Crystal  Symmetry  Method  Result
infinite-layer LaNiO2  -  r2SCAN+U+rVV10  density 7.27 g/cm³; formation energy with respect to competing phases 222 meV atom⁻¹; density of states at the Fermi level 0.11 per eV per atom
double perovskite strontium magnesium molybdenum oxide  I4/m, no. 87  DFT (r2SCAN)  density 5.29 g/cm³; formation energy with respect to competing phases -36 meV atom⁻¹; cohesive energy Ec 5.70 eV/atom
KCoCl4  I41/a, no. 88  r2SCAN+U  density 2.32 g/cm³; formation energy with respect to competing phases 62 meV atom⁻¹
TlCuThSe3  Cmcm  DFT (r2SCAN)  density 7.33 g/cm³; formation energy with respect to competing phases -36 meV atom⁻¹; cohesive energy Ec 4.49 eV/atom